Simulation summary

Formula & Symmetry & Case & Method & Remark & Result & expt. \\
\hline
carbon nitride & I$\bar{4}$2m, #121 & - & DFT (PBE) & - & shear modulus of elasticity 345 GPa; elastic modulus (E) 790 GPa & - \\
Cs$_{3}$O$_{4}$Ta & I$\bar{4}$2m, #121 & - & r2SCAN meta-GGA & - & calculated E$_{g}$ 3.98 eV & - \\
Ta5Sb4 & I4/m & - & DFT (PBE) & - & shear modulus of elasticity 59 GPa; elastic modulus (E) 149 GPa & - \\
LiN$_{2}$Pa & I4$_{1}$/amd, #141 & - & r2SCAN meta-GGA & - & magnetic moment 0.00 μ_B/atom & - \\
LaMnCuGa2 & I-4m2 & - & r2SCAN meta-GGA & - & formation enthalpy -0.45 eV atom⁻¹ & - \\
ZnMnSn2O6 & R3 & - & a test of r²SCAN+U's magnetic order (no splitting calculated) & - & mean AM spin splitting at the HSE06 level 0.000 eV & - \\
Fe$_{2}$IrSi & F$\bar{4}$3m, #216 & - & the learned potential PET-OMATPES (at r²SCAN's structures) & - & ML-potential formation energy E$_{form}$ -0.372 eV atom⁻¹; energy in excess of the mixture or the other attempt from a machine-learned interatomic potential -5 meV per atom; MLIP pressure at the DFT cell 1.7 GPa & - \\
hafnium(IV) fluoride & I4/mmm, #139 & - & r²SCAN+rVV10 & - & formation enthalpy -3.97 eV atom⁻¹ & HfF4 (C2/c): formation enthalpy -1931.8 kJ/mol (298 K) \\
tantalum oxytrifluoride & I$\bar{4}$, #82 & - & r2SCAN meta-GGA & - & magnetic moment 0.00 μ_B/atom & - \\
Np$_{2}$Si$_{4}$Tc$_{3}$ & P2$_{1}$/c, #14 & - & r2SCAN meta-GGA & - & maximum atomic magnetic moment μ$_{max}$ 3.40 Bohr magnetons; net magnetization 0.53 T; magnitude of the spin polarisation P at the Fermi energy 40 %; magnetic energy difference ΔE = E$_{other}$ − E$_{FM}$ (lowest-energy other order) 5 meV per magnetic atom & - \\
BeGeSc & P6$_{3}$/mmc, #194 & - & r2SCAN meta-GGA & - & shear modulus of elasticity 86 GPa; elastic modulus (E) 200 GPa & - \\
BCrTi & P$\bar{6}$2m, #189 & - & r2SCAN meta-GGA & - & volume 11.1 Å³ per atom & - \\
corundum-type cobalt sesquioxide & - & NSP calculation & r²SCAN+rVV10 & - & calculated E$_{g}$ 1.27 eV & Co2O3 (phase not stated): band gap 1.8 eV (approximate value) \\
AgInSn2S6 & C2/m & - & r2SCAN meta-GGA & - & calculated density 4.65 g/cc; energy above the lowest-energy combination of other phases 21 meV per atom; cohesion energy 3.47 eV atom⁻¹ & - \\
Li5EuGe2 & R-3m & - & r²SCAN+rVV10 & the magnetic order is undecided & magnetic moment 0.00 μ_B/atom & - \\
Ca$_{3}$Fe$_{2}$MnO$_{8}$ & Pmn2$_{1}$, #31 & - & r2SCAN meta-GGA & - & calculated density 4.25 g/cc; energy above the lowest-energy combination of other phases -6 meV per atom; cohesion energy 5.47 eV atom⁻¹ & - \\
Br$_{3}$FeRb & I4/mcm, #140 & - & r2SCAN meta-GGA & - & formation enthalpy -1.22 eV atom⁻¹ & - \\
Ni$_{5}$O$_{8}$ & R$\bar{3}$m, #166 & element: Li & r²SCAN+U & - & average Li intercalation voltage 4.00 V; Li intercalation capacity 63 mAh/g & - \\
BO$_{3}$Sb & R3c, #161 & - & r²SCAN+D4 & - & volume 12.9 Å³ per atom & - \\
Ag$_{3}$Cl$_{6}$Fe & R$\bar{3}$, #148 & - & r²SCAN+rVV10 & - & volume 21.9 Å³ per atom & - \\
N$_{16}$Se$_{3}$Si$_{8}$W$_{4}$ & P1, #1 & - & HSE06 hybrid DFT & - & calculated direct band gap 2.83 eV & - \\
Cs3IO4 & Imm2 & - & r²SCAN+rVV10 & - & calculated density 5.11 g/cc; energy above the lowest-energy combination of other phases 66 meV per atom; cohesion energy 3.20 eV atom⁻¹ & - \\
Gd$_{2}$InPt$_{2}$ & P4/mbm, #127 & - & r2SCAN meta-GGA & - & calculated density 12.12 g/cc; energy above the lowest-energy combination of other phases 26 meV per atom; cohesion energy 5.50 eV atom⁻¹; D(E$_{F}$) 0.61 per eV per atom & - \\
double perovskite Ca$_{2}$CoO$_{6}$Te & - & - & r²SCAN+rVV10 & - & calculated direct band gap 1.59 eV & - \\